[r²SCAN+rVV10 with HSE06 band edges] K2O(111)/SrIn2P2(0001) heterojunction: valence band discontinuity ΔEv (positive if higher in K2O) = -0.807 eV, conduction band discontinuity ΔEc (positive if higher in K2O) = 1.41 eV
[r²SCAN+rVV10 with HSE06 band edges] ZnP2(001)/NaAlF4(010) heterojunction: valence band discontinuity ΔEv (positive if higher in ZnP2) = 5.07 eV, conduction band discontinuity ΔEc (positive if higher in ZnP2) = -2.10 eV
[r²SCAN+rVV10 with HSE06 band edges] AlSb(110)/Cu2ZnGeS4(110) heterojunction: valence band discontinuity ΔEv (positive if higher in AlSb) = 0.693 eV, conduction band discontinuity ΔEc (positive if higher in AlSb) = 0.585 eV
[r²SCAN+rVV10 with HSE06 band edges] ZnWO4(111)/monoclinic ZrO2(11-1) heterojunction, coincidence cell 2: valence band discontinuity ΔEv (positive if higher in ZnWO4) = -0.782 eV, conduction band discontinuity ΔEc (positive if higher in ZnWO4) = -1.64 eV